Computed values

According to PBE, Na₂ZnAs (space group Cmcm) has a density of 3.37 g/cm³, an energy above competing phases of 121 meV/atom, a cohesive energy of 1.82 eV/atom and a states at Fermi level of 0.39 per eV per atom.

According to r2SCAN+rVV10, NaNb₃Se₆ (space group P6₃22) has a density of 5.45 g/cm³, an energy above competing phases of -3 meV/atom, a cohesive energy of 4.88 eV/atom and a states at Fermi level of 0.42 per eV per atom.